We ran transition-state theory on r2SCAN+rVV10 on bis(ethylcyclopentadienyl)ruthenium adsorbed on a full inhibitor layer of 1,2,4-triazole (bound by triazole → C2H2N3* + ½ H2; 5.6 per nm²), less one molecule per cell, on bare TiN(100) surface (1.78 nm² cell, gas at 10 Pa) (remark: not checked against measurements; with estimated vibrations) and found that its log10 of the equilibrium fractional coverage by the intact molecule, ignoring reactions (250 °C) is -6.3.
When a neutral Ca atom interacting with a neutral Co atom in vacuum (lowest electronic state found, head-on collision, by centre-of-mass energy) is calculated with scalar-relativistic r2SCAN (remark: not checked against measurements), the distance of closest approach (at 300 eV) is 0.693 Å, the distance of closest approach (at 1000 eV) is 0.503 Å and the distance of closest approach (at 3000 eV) is 0.336 Å.
We ran r2SCAN+rVV10//rev-vdW-DF2 on Co(CH3NC(CH2)NCH3)(Me-amd) adsorbed on Si-terminated CoSi2(111) (Me-amd: N,N'-dimethylacetamidinate) (remark: the same calculation in rev-vdW-DF2 missed its lab check) and found that its formation energy (against Co(s), CH4(g), NH3(g) and H2(g)) is 7.65 eV.
We ran r2SCAN+rVV10 on an Al atom (bonded to 3 Cl, and to F of the surface) of intact adsorbed AlCl3 on F-terminated amorphous Al$_2$O$_3$ (7.2 F nm⁻²) (coverage 0.90 per nm²) (remark: one small patch, and a learned potential made the glass; the surface is metastable, as it has a lower form; a bond of the surface opens) and found that its shortest bond length Al-Cl is 2.07 Å, its longest bond length Al-Cl is 2.24 Å, its bond length Al-F (to the surface) is 1.80 Å and its height above the adsorbate-free surface's top heavy atom is 1.3 Å.
We ran r2SCAN+rVV10//rev-vdW-DF2 on H2O adsorbed on Si-terminated C49-TiSi2(021) (axes a < c < b) (remark: the same calculation in rev-vdW-DF2 missed its lab check) and found that its adsorption energy (negative if bound) is -0.45 eV.
When an O atom (bonded to 3 Ga and 1 Zn; 3.86 Å from the defect) at interstitial H (charge -1; as a hydroxyl; nearest metals Ga at 2.3 Å, In at 2.4 Å, Ga at 2.4 Å, Ga at 2.6 Å and In at 3.0 Å) in InGaZnO$_4$ in the amorphous state is calculated with r2SCAN (remark: not checked against measurements; a learned potential made the glass; metals trap two of the electrons, and in HSE06 such forms are almost never as stable as charge +1; includes a lasting rearrangement of the glass; without the cell's charged background, about 0.2 eV higher per unit of positive charge; with the core hole its sign may differ), the initial-state O 1s binding-energy shift (relative to its element's mean in the defect-free film) is 0.13 eV and the initial-state O 1s binding-energy shift (relative to the same atom without the defect) is -0.22 eV.
We ran LAK on r2SCAN geometries on a Ga atom (with a share of the trapped electrons; neighbours O at 1.88, 1.89 and 1.90 Å; nearest metal Ga at 2.42 Å; 3.06 Å from the defect) at an O vacancy holding one H (charge -1; as H on metal; the missing O was bonded to 3 Ga; nearest metals Ga at 1.8 Å, Ga at 2.4 Å, Ga at 2.5 Å, Ga at 2.6 Å and Zn at 3.0 Å) in a-Ga-Zn-O (cation ratio Ga:Zn = 2:1) (remark: such values missed their lab check; a learned potential made the glass; metals trap two of the electrons, and in HSE06 such forms are almost never as stable as charge +1) and found that its quadrupole coupling C_Q of ⁷¹Ga is -13.1 MHz and its field-gradient asymmetry η is 0.45.
When the loss of one Cl atom from adsorbed SiCl₂CH₃ to the Ni(111) surface, leaving SiClCH₃* and Cl* is calculated with optB88-vdW//rev-vdW-DF2 (remark: the same calculation in rev-vdW-DF2 missed its lab check), the activation barrier from the adsorbed reactant is 0.02 eV.
We ran PBEsol on the band of the antisymmetric stretch of H bonded to two Si (one mode per cell) at the reacting site after the step SiH2Cl* → SiH* + HCl(g) (at two bonded surface atoms (Si-SiH2Cl and Si-H)) on H/Si(110) (H-capped everywhere but the reacting site) (1.3 nm² cell) (remark: not checked against measurements; the product may have lower forms) and found that its infrared intensity (per cell, field normal to the surface) is 45 km/mol.
We ran rev-vdW-DF2 on the reaction Ir(CH2CHCH2)2* → Ir(CH2CHCH2)(CH2CHCH)* + H* on Ir(211) (remark: this method puts whole depositions too far uphill) and found that its reaction energy (each species adsorbed separately) is -0.40 eV.
When MoO2Cl2 adsorbed on a full inhibitor layer of butanethiol (bound by BuSH + OH* → C4H9S* + H2O; 4.1 per nm²), less one molecule per cell, on amorphous MoO3 with 4.1 OH per nm² (a model of molybdenum's native oxide) (1.46 nm² cell) is calculated with rev-vdW-DF2//r2SCAN+rVV10 (remark: not checked against measurements; one patch of a glass that a learned potential made), the molecular adsorption energy (negative if bound) is -0.82 eV.
We ran rev-vdW-DF2 on r2SCAN+rVV10 geometries on the reaction Sc-O + H2O → Sc-OH + H-O of one molecule with one Sc-O bond in Sc$_2$O$_3$ in the amorphous state (at one 2.31 Å bond picked as typical, with the attacked Sc bonded to 7 O, and the leaving O to 4 Sc at angles of 90°, 100° and 132° to the bond) (remark: not checked against measurements; a learned potential made the glass; other bonds change too; the search is unsure in glasses with a metal) and found that its energy of the molecule beside the bond before it reacts (relative to the free gas and the empty glass) is 1.01 eV.
When AlHBr$_2$* ⟶ AlBr$_2$* + H* at the Al-terminated (110) facet of γ-phase TiAl is calculated with harmonic transition-state theory on rev-vdW-DF2 (remark: this method missed its lab check on barriers), the log10 of the forward rate constant in s⁻¹ (200 °C) is 12.2, the log10 of the forward rate constant in s⁻¹ (300 °C) is 12.3, the log10 of the forward rate constant in s⁻¹ (400 °C) is 12.5, the log10 of the backward rate constant in s⁻¹ (300 °C, per site at unit coverages) is 8.0 and the log10 of the reaction probability per collision from the gas (300 °C) is 0.0.
When polar orthorhombic Hf$_{0.5}$Zr$_{0.5}$O$_2$ (space group 29) with cation-site Er at 12.5% and compensating O vacancies on 3.12% of the O sublattice (stress-free, one quasi-random Hf14Zr14Er4O62 cell, single domain, axis 1 the long one and 3 along the polarization as counted from fluorite) is calculated with LDA (remark: not checked against measurements), the piezoelectric constant d31 is 4.6 pm/V, the piezoelectric constant d32 is -3.9 pm/V, the piezoelectric constant d15 is 4.9 pm/V and the piezoelectric constant d24 is 14.4 pm/V.
When the reaction O-[C6H11]* + HfCl4 → O-HfCl3* + [C6H11]Cl at a full inhibitor layer of 3-hexyne (bound by hexyne + H* → C6H11*; 2.7 per nm²), less one molecule per cell, on a-TiO$_2$ (4.1 OH/nm²) (1.46 nm² cell, gas at 10 Pa) is calculated with transition-state theory on optB88-vdW//r2SCAN+rVV10 (remark: not checked against measurements; from a constrained structure, not a true saddle; one patch of a glass that a learned potential made; with estimated vibrations), the log10 of the rate constant of the reaction from the adsorbed state in s⁻¹ (250 °C) is -6.2.
When Al-site As in wurtzite aluminium nitride (space group P6$_3$mc) (charge -3, spin 1/2, about C1 symmetry, nucleus: As with 1 N at 2.01 Å and 2 Al at 2.52 to 2.58 Å, part of the defect and with the most spin) is calculated with HSE06 (remark: this charge is never the stable one; the isotropic part lacks core polarization; in a test radical the isotropic part was over 25% off the all-electron value), the principal ⁷⁵As hyperfine value (smallest in size) is -83.2 MHz, the principal ⁷⁵As hyperfine value (middle in size) is -93.4 MHz and the principal ⁷⁵As hyperfine value (largest in size) is 479 MHz.
When gaseous W(CO)2 (name: dicarbonyltungsten) is calculated with ωB97X-D3(BJ), the W-C distance (center to ligand) is 1.908 Å and the C-W-C angle is 75 degrees.
We ran LAK on r2SCAN geometries on a Zn atom (bonded to 4 O; 3.67 Å from the defect) at an O vacancy holding one H (charge -1; as H on metal; the missing O was bonded to 1 Ga and 3 Zn; nearest metals Ga at 1.5 Å, Zn at 1.7 Å, Zn at 1.8 Å, Zn at 2.0 Å and Ga at 3.3 Å) in a-Ga-Zn-O (cation ratio Ga:Zn = 1:1) (remark: such values missed their lab check; a learned potential made the glass; metals trap two of the electrons, and in HSE06 such forms are almost never as stable as charge +1; the sign means little, as η is near 1) and found that its quadrupole coupling C_Q of ⁶⁷Zn is -20.9 MHz.
When an O atom (neighbours Zn at 1.91 Å (which has 4 O), Zn at 1.92 Å (4 O), In at 2.19 Å (4 O), Zn at 2.25 Å (4 O); 2.25 Å from the defect) at an O vacancy holding one H (charge +1; as H on metal; the missing O was bonded to 1 In, 1 Ga and 1 Zn; nearest metals Ga at 1.8 Å, In at 2.1 Å, Zn at 2.5 Å, Ga at 2.8 Å and Zn at 3.4 Å) in amorphous In-Ga-Zn-O (In:Ga:Zn = 1:2:1) is calculated with r2SCAN (remark: not checked against measurements; a learned potential made the glass; without the cell's charged background, about 0.2 eV higher per unit of positive charge; with the core hole its sign may differ), the initial-state O 1s binding-energy shift (relative to its element's mean in the defect-free film) is 0.07 eV and the initial-state O 1s binding-energy shift (relative to the same atom without the defect) is 0.68 eV.
We ran collision-limit rate theory on ωB97M-V//ωB97X-D3(BJ) on the gas-phase reaction Co(tmeda)Cl$_2$ + BH$_3$ → CoH(tmeda)Cl + BH$_2$Cl (tmeda: tetramethylethylenediamine) (remark: not checked against measurements; no saddle was found, and the real rate may be far lower) and found that its log10 of an upper bound on the reaction probability per collision (100 °C, high-pressure limit) is -10.4, its log10 of an upper bound on the reaction probability per collision (200 °C, high-pressure limit) is -7.9, its log10 of an upper bound on the reaction probability per collision (300 °C, high-pressure limit) is -6.3 and its log10 of an upper bound on the reaction probability per collision (400 °C, high-pressure limit) is -5.2.
When a Br atom (in Br3Hf; bonded to Hf; accepting an H bond from O; one of 3 alike) of the adsorbed product of the step O-H* + HfBr4 → O-HfBr3* + HBr on α-cristobalite SiO2(101) with 4.9 single silanols per nm² (coverage 0.61 per nm²) is calculated with r2SCAN ΔSCF on r2SCAN+rVV10 geometries (remark: not checked against measurements; the product may have lower forms), the core-level Br 3d5/2 binding-energy shift (relative to Br bonded to Hf in gaseous HfBr4) is -1.17 eV, the initial-state part of the Br 3d5/2 shift (relative to Br bonded to Hf in gaseous HfBr4) is -0.56 eV and the final-state (screening) part of the Br 3d5/2 shift (relative to Br bonded to Hf in gaseous HfBr4) is -0.61 eV.
When O at an interstitial site in As$_2$Se$_3$ (diarsenic triselenide) (space group C2/m) is calculated with r2SCAN+rVV10, the Bader charge of the O atom (defect charge 0) is -1.09 e and the Bader charge of the O atom (defect charge -2) is -1.19 e.
When a C atom (bonded to H and 2 C; one of 5 alike) of intact adsorbed aniline on Mo(110) surface with a 1/2 ML (2×1) oxygen overlayer in threefold sites (coverage 0.89 per nm²) is calculated with PBEsol ΔSCF on r2SCAN+rVV10 geometries (remark: not checked against measurements), the core-level C 1s binding-energy shift (relative to C bonded to H and 2 C in gaseous aniline, 1.39 and 1.39 Å from its heavy neighbours, after adding the adsorbate-free surface's work function) is -0.56 eV.
We ran HISS on the F dopant at the O site of amorphous In-Ga-O with cation ratio In:Ga = 1:5 (remark: a learned potential made the glass; not checked against measurements; some of its traps are shallow in r2SCAN, and may ionise in a larger cell) and found that its standard deviation over sites of the transition level (+1/-1) is 0.32 eV.